Calculated properties

At the CCSD(T)//ωB97X-D3(BJ) level, the gas-phase dissociative ionization e⁻ + GeMe3(NHMe) → GeMe2(NHMe) + CH3⁺ + 2 e⁻ (remark: not checked against measurements) shows a thermochemical threshold at 0 K of 13.16 eV.
According to transition-state theory on r²SCAN+rVV10, the reaction Si-O + HBr → Si-Br + H-O of one molecule with one Si-O bond in HfSiO4 in non-crystalline form (single site picked for low TS energy, d(Si–O) = 1.61 Å, attacked Si coordination 4 O, leaving O coordination 1 Si + 1 Hf, ∠Si–O–Hf = 109°) (remark: not checked against measurements; a learned potential made the glass; other bonds change too; the molecule is no longer intact at the start; rough, as the saddle's unstable mode wasn't resolved; the attacked bond doesn't fully break; a higher saddle may lie on the way; no tunnelling or back reaction) has a common logarithm of the preexponential factor A in s⁻¹ (T = 25 °C, zero-point contribution included) of 12.4, a common logarithm of the preexponential factor A in s⁻¹ (T = 400 °C, zero-point contribution included) of 12.7 and a common logarithm of the preexponential factor A in s⁻¹ (T = 900 °C, zero-point contribution included) of 12.8.
At the rev-vdW-DF2 level, ZrSSe(Se-Zr-S)/ZrS2 on sliding AbC AcB → AbC BaC, ZrSSe on top and its atoms listed from the bottom (registry given bottom first, anions in caps, strained to a shared lattice constant a) (remark: not checked against measurements) shows an in-plane lattice parameter a of 3.685 Å, a change in the electrostatic potential discontinuity, top-side minus bottom-side vacuum of -134.9 mV and a switchable 2D polarization (half the absolute change in out-of-plane dipole moment per unit area) of 0.597 pC/m.
According to LAK on r²SCAN geometries, an O atom (bonded to 1 Ga and 3 Zn; 3.05 Å from the defect) at interstitial H (charge +1; as a hydroxyl; nearest metals Zn at 2.3 Å, Zn at 2.4 Å, Zn at 2.5 Å, Ga at 2.8 Å and Zn at 2.8 Å) in amorphous mixed oxide of indium, gallium and zinc in the atomic proportions 1:3:6 (remark: such values missed their lab check; a learned potential made the glass) has a nuclear quadrupole coupling constant C_Q of ¹⁷O of 2.43 MHz.
According to LAK on r²SCAN geometries, a Zn atom (bonded to 4 O at 1.86 to 2.21 Å) in Ga-Zn-O in the amorphous phase (Ga:Zn at. ratio 1:2) (quenched structure 4, no defects) (remark: such values missed their lab check; a learned potential made the glass) has a ⁶⁷Zn quadrupolar coupling constant C_Q of 45.0 MHz.
According to ωB97M-V//r²SCAN+rVV10, the ligand transfer O* + COF2 → O-COF* + F*, which hands F to a top Y atom (originally bonded to 5 O) on clean bixbyite Y2O3(111) (in-plane supercell area: 1.94 nm2) (remark: not checked against measurements; a higher saddle may lie on the way; the saddle covers only a later part of the step; the saddle covers only part of the step) has an activation energy of the reverse reaction of 1.50 eV.
At the HSE06 ΔSCF on r²SCAN+rVV10 geometries level, a surface Hf atom (bonded to 5 O and F, and to Br of the adsorbate; 3.2 Å below the adsorbate-free surface's top heavy atom) beside reacted HBr (split into Br (on Hf) and H (on O)) on non-crystalline HfO2 carrying 6.7 fluorine atoms per nm² of surface (adsorbate coverage of 0.84 per nm²) (remark: its lab check passed, but had no case like this; one small patch, and a learned potential made the glass; the surface is metastable, as it has a lower form; its calibration, in a metal, may not carry over; other products may be lower; less sure for a transition metal in a compound) shows an E_B(Hf 4f7/2) (adsorbate-free surface E_vac = 0, calibrated to one experimental line) of 22.40 eV.
According to optB88-vdW//rev-vdW-DF2, the reaction CH3CH(CH2)OH* → CH3C(CH2)OH* + H* on Pt(111) (remark: the same calculation in rev-vdW-DF2 missed its lab check) has an activation energy from the adsorbed reactant of 0.37 eV.
According to PBE0-D3(BJ)/SMD//B3LYP-D4, the aqueous oxidation of the Ge-Si bond of Ge(SiH3)3-SiH3 (a cluster model of SiGe) by H2O2 with HF (3 further explicit waters, etchant at 1 mol/L, its parts already together, multistep oxidation) (remark: this method missed its lab check; the change with temperature is unreliable; ωB97M-V's barriers for Ge and SiGe are far above those from measured etch rates) has a log₁₀(k_TST/s⁻¹) per bond (80 °C, [preassociated etchant] = 1 M) of -4.3.
At the r²SCAN with half a core hole level, an O atom (neighbours Zn at 2.03 Å (which has 5 O), Zn at 2.06 Å (5 O), In at 2.08 Å (5 O), In at 2.32 Å (5 O)) in amorphous In-Ga-Zn oxide (In:Ga:Zn = 5:1:3) (defect-free, quenched sample 6, 1 eV broadening, energy scale calibrated to ZnO's measured peak) (remark: such values missed their lab check; a learned potential made the glass) shows an O K-edge absorption onset at a cross section of 0.25 Mb of 531.18 eV, an O K-edge XAS centroid (528–548 eV) of 538.64 eV, an O K-edge NEXAFS peak position (1st of 5) of 533.8 eV, a photon energy of O K-edge absorption peak 2 of 5 of 537.3 eV, an E_peak (O K-edge absorption, peak 3 of 5) of 539.2 eV and an oxygen K-edge absorption peak energy (4th of 5 peaks) of 542.4 eV.
At the DD-r²SCAN level, Zr on Al's site in α-Al2O3 (R-3c) (net spin 1 μB at charge 0 and 2 μB at charge -1) shows a mass-weighted lattice relaxation ΔQ between the 0 and -1 charge states of 1.25 amu^½ Å and a ΔR_max between charge states 0 and -1 of 0.10 Å.
According to ωB97X-D3(BJ), the transition state for the protolysis reaction MoI4 + CH3CH(CH3)OH → Mo(CH3CH(CH3)O)I3 + HI in the gas phase (S = 1 pathway) has a distance between the H and I atoms of the bond being made of 1.73 Å and a H–I Mayer bond order (forming bond) of 0.74.
At the RPBE on r²SCAN geometries level, vacancy-mediated migration of gold in Mo3Si (No. 223) (substituting for Mo, as a complex with a vacant Mo site) (remark: not checked against measurements; an upper bound; activation energies built on it missed their lab check) shows a migration barrier E_m (∥ [010]) of 3.09 eV, an upper-bound activation energy for migration in three dimensions of 3.42 eV and a peak energy of the highest impurity–vacancy exchange step, measured from the most strongly bound impurity–vacancy pair of 1.63 eV.
At the LAK on r²SCAN geometries level, a Zn atom (bonded to 4 O at 1.91 to 2.03 Å) in amorphous mixed oxide of indium, gallium and zinc in the atomic proportions 1:1:2 (quenched structure 7, no defects) (remark: such values missed their lab check; a learned potential made the glass) shows a ⁶⁷Zn quadrupolar coupling constant C_Q of 35.6 MHz.
At the LAK on r²SCAN geometries level, an O atom (bonded to 2 Ga and 1 Zn; 3.80 Å from the defect) at interstitial H (charge +1; as a hydroxyl; nearest metals Ga at 2.4 Å, Zn at 2.5 Å, Ga at 3.0 Å, Ga at 3.1 Å and Ga at 3.2 Å) in amorphous Ga-Zn oxide (Ga:Zn = 5:1) (remark: such values missed their lab check; a learned potential made the glass) shows a nuclear quadrupole coupling constant C_Q of ¹⁷O of 5.29 MHz.
At the r²SCAN with semicore states level, an In atom (bonded to 6 O at 2.13 to 2.43 Å) in In-Ga-O in the amorphous phase (In:Ga at. ratio 2:1) (quenched structure 8, no defects) (remark: such values missed their lab check, which had only other elements; a learned potential made the glass) shows a ¹¹⁵In NMR quadrupolar coupling parameter C_Q of 279 MHz.
At the r²SCAN with semicore states level, an In atom (bonded to 6 O at 2.09 to 2.27 Å) in amorphous mixed oxide of indium, gallium and zinc in the atomic proportions 3:1:1 (quenched structure 5, no defects) (remark: such values missed their lab check, which had only other elements; a learned potential made the glass) shows a ¹¹⁵In NMR quadrupolar coupling parameter C_Q of -236 MHz.
According to PBE0-D3(BJ)/SMD//B3LYP-D4, splitting of Si(OH)3–CH3 (a cluster mimicking low-k organosilica) at the Si–C bond by OH⁻ under aqueous conditions (1 M etchant, 4 more waters treated explicitly, associative channel) (remark: this method missed its lab check; B3LYP-D4 and ωB97M-V disagree, so the saddle may be misplaced) has a Gibbs free energy barrier at 25 °C (largest rise from the reactants or any preceding minimum) of 137.9 kJ mol⁻¹ and a log10 of the Eyring rate constant per bond (s⁻¹) at 25 °C and 1 M etchant of -11.4.
According to HISS, Ti(Si)–H(i) in β-Si3N4 (N↑ − N↓ equivalent to 0 μB at q = -1 and 1 μB at q = -2) (remark: such values missed their lab check) has an E_em for electron capture at q = -1 (vertical, if radiative) of 1.01 eV, a vertical photoionization energy for electron emission from charge state -2 of 2.69 eV, a vertical emission energy for radiative hole capture at charge state -2 of 3.93 eV and an optical ionization energy (vertical) for hole detrapping from charge -1 of 5.62 eV.
At the TASK on r²SCAN geometries level, S-doped AlN (P63mc, 2.78% of N sites substituted, 1.3×10²¹ cm⁻³) (q = 0 dopants in a periodic supercell, undoped-host r2SCAN lattice parameters, site symmetry C_s, scalar-relativistic) (remark: not checked against measurements) shows a CB velocity ratio (doped/undoped, corrected for zone folding, at the E_F expected for 1 e⁻ per dopant) of 0.91, an unfolded conduction-band spectral weight at the Fermi level expected for one electron per dopant of 79 %, a S character of the conduction band at the Fermi level corresponding to one electron per dopant of 4.0 % and a contribution of the replaced host atom to the conduction band before doping, at the Fermi level for one electron per dopant of 1.0 %.
At the LAK on r²SCAN geometries level, Zn2SnO4 (P4122) with Hf at 3.12% of the Zn positions and a dopant density of 7.7×10^20 cm^-3 (ordered neutral dopants, site CN = 6 (O neighbors), undoped-host lattice (r2SCAN), w/o SOC) (remark: the same calculation in HSE06 missed its lab check) shows a Burstein–Moss shift ΔE_BM (undoped host, rigid bands, same electron concentration) of 1.357 eV, an electron optical mass (pristine host, rigid-band model, same carrier concentration) of 0.466 mₑ and a bare plasma energy for the same number of electrons in the rigid bands of the undoped host of 2.14 eV.
At the r²SCAN+rVV10 level, the reaction Si3H8(g) → SiH(SiH3)2* + H* (dissociative adsorption) at two top atoms that face each other across a trough (bare Si and bare Si) on otherwise H-covered Si(110) (1.25 nm² cell) (remark: not checked against measurements) shows an E_ads before reaction (negative = bound) of -0.33 eV and a reaction energy ΔE, separated reactants → product of -2.58 eV.
At the RPBE on rescaled rev-vdW-DF2 geometries level, Zn in place of one Ti atom 0.2 Å below the TiN(100) surface (remark: the same calculation in rev-vdW-DF2 missed its lab check on pure metals; run without spin, though it may be magnetic) shows a substitution energy of Zn for Ti relative to bulk Zn and bulk Ti of 3.42 eV and an energy of segregation from the corresponding site 4.2 Å deep to this site (negative if favorable) of -0.52 eV.
According to r²SCAN+rVV10, the reaction O-H* + SiH3(NiPr2) → O-SiH3* + HNiPr2 (first ligand exchange) on α-quartz SiO2(0001) with 9.7 geminal silanol groups per nm² (1.44 nm² simulation cell) (remark: not checked against measurements) has an E_ads before reaction (negative = bound) of -0.70 eV, an energy change on going from the separated reactants to the separated products of -0.60 eV, a product-complex energy relative to the separated reactants (products adsorbed, not yet desorbed) of -0.97 eV and a desorption energy of the gaseous product of 0.37 eV.
At the optB88-vdW on rev-vdW-DF2 geometries level, an ordered monolayer of the phosphonic acid C12H11O3P (R-PO(OH)2 → RPO3H* + H*, R = biphenyl-4-yl, H* on a surface anion) on pristine (10-10) face of AlN (2-molecule cell, 2.59 molecules/nm²) (remark: not checked against measurements; protons moved, so the layer isn't quite the equation's product) shows a ΔE_rxn per molecule (vs uncoated surface + gas, negative if favourable) of -7.37 eV.
At the HSE06 hybrid DFT level, H_i defect in amorphous In-Hf oxide, cation ratio In:Hf = 5:1 (number of atoms: 155, sample index: 3) (remark: a learned potential made the glass; the activation energy is too high, to judge by measurements on In-Ga-Zn oxides) shows an E_m (long-range, from the deepest site), q = +1 of 1.26 eV.
At the harmonic transition-state theory on r²SCAN+rVV10//rev-vdW-DF2 level, the reaction Rh(CH2CHCHCH2)(Cp)* → Rh(CH2CHCHCH2)* + (Cp)* on Rh(111) (remark: the same calculation in rev-vdW-DF2 missed its lab check on barriers; an adsorbate's ring lies on the surface, and has nearly left its metal; the saddle has no imaginary mode on a rigid slab; the slab's lower magnetic state isn't used) shows a log10 of the forward rate constant in s⁻¹ at 200 °C of 12.3, a log10 of the forward rate constant in s⁻¹ at 300 °C of 12.3 and a log10 of the forward rate constant in s⁻¹ at 400 °C of 12.3.
According to HSE06 ΔSCF on r²SCAN geometries, an In atom (with a share of the trapped electrons; neighbours O at 2.03, 2.14 and 2.19 Å; nearest metal Ga at 2.53 Å; 3.4 Å from the defect) at interstitial H (charge -1; as a hydroxyl; nearest metals Ga at 2.5 Å, Ga at 2.7 Å, In at 2.7 Å, In at 2.7 Å and Zn at 2.8 Å) in amorphous In-Ga-Zn oxide (In:Ga:Zn = 1:4:1) (remark: not checked against measurements; a learned potential made the glass; metals trap two of the electrons, and in HSE06 such forms are almost never as stable as charge +1; includes a lasting rearrangement of the glass; without the cell's charged background, about 0.2 eV higher per unit of positive charge) has an In 3d binding energy relative to the average for indium in the defect-free film of -0.28 eV.
According to DFT (PBEsol), N,F-codoped polar orthorhombic Hf0.5Zr0.5O2 (Pca2_1) with N on 3.12% and F on 3.12% of the anion sites (zero stress, one Hf16Zr16O60N2F2 special quasirandom structure (SQS)) has an ε_r^S (static, mean) of 23.8, a low-frequency dielectric constant along [100], the long axis, at constant strain of 21.1, a static dielectric constant along b at fixed strain of 25.4 and a clamped static relative permittivity along the polar axis c of 25.0.
According to r²SCAN ΔSCF on r²SCAN+rVV10 geometries, a surface Ta atom (bonded to 3 N, and to Cl of the adsorbate; level with the adsorbate-free surface's top heavy atom; one of 6 alike) beside reacted MoCl5 (split into Cl2Mo (on Ta) and 3 × Cl (on Ta)) on bare θ-TaN(0001), ending in Ta (coverage 1.12 per nm²) (remark: its lab check passed, but had no case like this; the surface is metastable, as it has a lower form; other products may be lower) has a Ta 4f7/2 BE shift from the substrate signal of -0.59 eV, a Ta 4f7/2 CLS in the initial-state approximation, relative to the substrate peak of -0.20 eV and a final-state (screening) contribution to the Ta 4f7/2 binding energy shift from the substrate line of -0.39 eV.
According to ωB97M(2) with measured sublimation enthalpies and rev-vdW-DF2's formation energy of the solid, the reaction CoH(PF3)4(g) + 2 SiH3CH3(g) → CoSi2(s) + 4 PF3(g) + 5/2 H2(g) + 2 CH4(g) (remark: the same calculation in ωB97M-V missed its lab check) has a ΔH(298 K) of reaction of 1.90 eV.
At the PBE0-D3(BJ)//ωB97X-D3(BJ) level, gaseous V(NtBu)I3 (name: (tert-butylimido)triiodovanadium) (remark: not checked against measurements) shows an IP_ad of 8.68 eV.